{"compound": "CHf2N3Nb2", "space_group": "Pmmm", "method": "DFT-r2SCAN", "theoretical band gap [eV]": 0.00}
{"compound": "GaAl5P5As", "space_group": "Cm", "method": "DFT (LDA)", "theoretical band gap [eV]": 1.37}
{"compound": "Ag2HgSSnTe3", "space_group": "Cm", "method": "DFT-r2SCAN", "remark": "doubtful: the gap is so narrow that the bands may be crossed or inverted", "theoretical band gap [eV]": 0.10}
{"compound": "MnPd8", "space_group": "I4/mmm", "method": "DFT-HSE06", "theoretical band gap [eV]": 0.00}
{"compound": "As5Au3In2", "space_group": "R3m", "method": "DFT-HSE06", "theoretical band gap [eV]": 0.00}
{"compound": "LuMo5", "space_group": "P4/mmm", "system": "-1% uniaxial strain along [100]", "method": "HSE12+SOC", "theoretical band gap [eV]": 0.00}
{"compound": "MoNi3", "space_group": "Pm-3n", "method": "DFT-HSE06", "theoretical band gap [eV]": 0.00}
{"compound": "BeCl3Cs", "space_group": "Cmc2_1", "method": "DFT-HSE06", "theoretical band gap [eV]": 6.91}
{"compound": "magnesium hafnate (MgHfO3)", "space_group": "R-3", "method": "TASK", "theoretical band gap [eV]": 6.57}
{"compound": "L10 CoPt", "space_group": "P4/mmm", "system": "+2.4% uniaxial strain along [110], other dimensions held", "method": "PBEsol+DMFT", "theoretical band gap [eV]": 0.00, "experiment": "unstrained CoPt (phase not stated): band gap = 0 eV (metallic, no gap)"}
{"compound": "CdSTe4Zn4", "space_group": "I-4", "method": "DFT-PBEsol", "theoretical band gap [eV]": 1.12}
{"compound": "Sc3RhZn2", "space_group": "P4/mmm", "method": "DFT (LDA)", "theoretical band gap [eV]": 0.00}
{"compound": "Hf2O8TiZr", "space_group": "Immm", "method": "evGW0@r2SCAN", "theoretical band gap [eV]": 4.76}
{"compound": "Pb3S2Se4Sn3", "space_group": "P-3m1", "method": "DFT-HSE06", "theoretical band gap [eV]": 0.20}
{"compound": "Mg2NH", "space_group": "R-3m", "method": "vdW-DF3-opt1", "theoretical band gap [eV]": 1.01}
{"compound": "Sc2HfRu2", "space_group": "P-3m1", "method": "N12-SX", "theoretical band gap [eV]": 0.00}
{"compound": "Ag2GeTe3", "space_group": "Cm", "method": "DFT-r2SCAN", "theoretical band gap [eV]": 0.00, "experiment": "Ag2GeTe3 (phase not stated): band gap = 0.25 eV (existence of the compound disputed)"}
{"compound": "Zn2InNO2", "space_group": "Cmc21", "system": "on the lattice of Zn2GaNO2", "method": "DFT-HSE06", "theoretical band gap [eV]": 1.88}
{"compound": "Sc6Co2NiPt3", "space_group": "I4mm", "method": "HISS", "theoretical band gap [eV]": 0.00}
{"compound": "CuAt", "space_group": "F-43m", "method": "TASK", "theoretical band gap [eV]": 1.09}
{"compound": "PtNiSe4", "space_group": "P2/m", "method": "HSE06+D3(BJ)", "theoretical band gap [eV]": 0.00}
{"compound": "MgSSe4Zn4", "space_group": "R3m", "system": "at 4.5 GPa", "method": "DFT-HSE06", "theoretical band gap [eV]": 2.83}
{"compound": "PtMnSe4", "space_group": "P2/m", "method": "HSE12s", "remark": "not the ground state", "theoretical band gap [eV]": 0.00}
{"compound": "MoRu3Si2", "space_group": "P4/mmm", "method": "HSEsol", "theoretical band gap [eV]": 0.00}
{"compound": "GePdSiTa", "space_group": "Pmn2_1", "method": "HSE12", "theoretical band gap [eV]": 0.00}
{"compound": "BaBi2O4", "space_group": "C2/m", "system": "+2.4% biaxial strain in the (100) plane", "method": "rVV10", "theoretical band gap [eV]": 2.26}
{"compound": "GeMg2N4Sn", "space_group": "Pmn2_1", "system": "-0.5% uniaxial strain along [100]", "method": "DFT (LDA)", "theoretical band gap [eV]": 1.50}
{"compound": "Ge4Hf3NbTa4", "space_group": "Amm2", "method": "DFT-r2SCAN", "theoretical band gap [eV]": 0.00}
{"compound": "Zn4As2IBr", "space_group": "I-4", "method": "GW (G0W0 from HSE06)", "theoretical band gap [eV]": 2.58}
{"compound": "CaNiSe2", "space_group": "Cmcm", "method": "DFT-HSE06", "remark": "doubtful", "theoretical band gap [eV]": 0.40}
{"compound": "BeCd2SeTe2", "space_group": "P3m1", "method": "HSE06@PBE", "theoretical band gap [eV]": 1.31}
{"compound": "Ag4SSe", "space_group": "P4mm", "method": "DFT-HSE06", "theoretical band gap [eV]": 1.73}